Calculated properties

| formula | symmetry | case | functional | result | lab value |
|---|---|---|---|---|---|
| rhombohedral perovskite LaGaO3 | - | +1.2% uniaxial strain along [1-100] | DFT (r2SCAN) | static permittivity 31.0 | unstrained LaGaO3 (orthorhombic, Pnma): static permittivity 25 (at 1 MHz) |
| MgLaY | #107 | +3.38% shear strain between [110] and [001] | hybrid DFT (HSE06) | density of states within about 0.4 eV of the Fermi level 0.988 states/eV per atom; energy relative to the unstrained cell 3.779 meV/atom; shear stress 1.151 GPa | - |
| Ba6MgZnS8 | #155 | - | HISS+SOC | computed smallest direct gap 3.322 eV; shear modulus (Hill average) 24.51 GPa; Young's modulus (Hill average) 62.16 GPa; elastic constant C11 85.76 GPa; elastic constant C12 28.84 GPa; elastic constant C13 24.53 GPa | - |
| NbWPd2 | #47 | - | DFT (r2SCAN) | energy of formation -0.08 eV per atom | - |